Simulation summary

PBE with saddles gives Ag with 0.18% S, 80 nm grains and Σ5(310) boundaries an activation energy for Ag diffusion at the annealed coverage of 0.382 eV, a solute concentration in the grain interior of 0.018 at% and a ΔE (segregation) of -0.742 eV.

r2SCAN+rVV10 gives a ThYH4(100) slab (P4/mmm) a work function Φ of 2.64 eV.

r2SCAN+rVV10 gives ScOF (Pca21) a net magnetization of 0.00 μB per atom.

r2SCAN+rVV10 gives AlGa7Be3I16 (P1) a ΔEf of -0.46 eV atom⁻¹.

HSE06 gives CuCsO (Cmcm) a calculated smallest direct band-gap energy Eg,dir of 2.22 eV.

PBEsol predicts that Al2O3: the α-Al2O3(0001) surface with 1 F, 1 O and 1 H added, structure 3c0745 has a total energy change from the initial state of -1.18 eV.

r²SCAN predicts that RbMoO6As (Fddd) has a separation between the self-trapped electron level and the bottom of the conduction band of 1.31 eV, an EST (electron) of 0.43 eV and a depth of the small electron polaron state localised on molybdenum of 1.31 eV.

r²SCAN gives InO2H2F (Cc) an average volume per atom of 9.7 Å^3/atom.

HSE06 gives GaAgP2S6 (C2) a calculated bandgap energy of 1.90 eV.

r²SCAN gives Cd3BeTe4 (P-4m2) a ΔEf of -0.49 eV atom⁻¹.

r2SCAN+rVV10 predicts that TiLiON (P-3m1) has a net magnetization of 0.00 μB per atom.

r2SCAN+rVV10 predicts that Be2RaO3 (R3) has a mass per unit volume of 6.31 g cm⁻³, a ΔE vs. competing phases of 13 meV per atom and a cohesive energy of 5.87 eV atom⁻¹.

PBE surface energies in the Wulff construction gives crystalline TiRe (B2) at Re-richness level 0 a relative surface area of the dominant facets of 94.4 %.

r²SCAN gives D011 Al3Ni a net magnetization of 0.00 μB per atom.

PBEsol predicts that AlGaAs2 (0.7 µm, 5e15 cm⁻³ doping) has a formation energy relative to the binaries of 4.4 meV per atom.

r²SCAN gives CsPb5F11 (Cm) a net magnetization of 0.00 μB per atom.